Simulation summary

Formula; Symmetry; Theory; Result
FeNi2Pt; P4/mmm, No. 123; r2SCAN; "C_abs/V of a small sphere in water (400–700 nm) 10 μm²/μm³; C_abs/V of a small sphere in water (700–1350 nm) 3.4 μm²/μm³"
Np(PO4)Cl; C2/m, No. 12; r2SCAN; electron effective mass along b 8.2 m_0